Calculated properties

orthorhombic LaGaSb2 in #20 by DFT-r2SCAN => heat of formation -0.82 eV/atom
SrPt4Si4 in I422 by DFT-r2SCAN => heat of formation -0.73 eV/atom
bismuthinite (Bi2S3) in Pnma by r2SCAN+rVV10 => heat of formation -0.45 eV/atom; vs experimental value: formation enthalpy = -143.1 kJ/mol, or -0.2966 eV/atom (orthorhombic, 298 K)
orthorhombic Mo3NiB3 in #63 by DFT-r2SCAN => heat of formation -0.51 eV/atom
hexagonal Hf2PTe in #194 by DFT-r2SCAN => heat of formation -1.14 eV/atom
tetragonal CaMg4Pb2Ge in #123 by DFT-r2SCAN => heat of formation -0.30 eV/atom
tetragonal Na2TiNiH6 in #123 by DFT-PBEsol => heat of formation -0.16 eV/atom
rhombohedral Ra2P2Se6 in #166 by r2SCAN+rVV10 => heat of formation -1.16 eV/atom
tetragonal CaInN in #129 by r2SCAN+rVV10 => heat of formation -0.73 eV/atom
ThB4 in P4/mbm by DFT-r2SCAN => heat of formation -0.65 eV/atom; vs experimental value: formation enthalpy = -217 kJ/mol (298 K)
monoclinic CsRbBr5Cl in #4 by r2SCAN+rVV10 => heat of formation -1.12 eV/atom
Li2TlLuO4 in I-4m2 by DFT-r2SCAN => heat of formation -2.19 eV/atom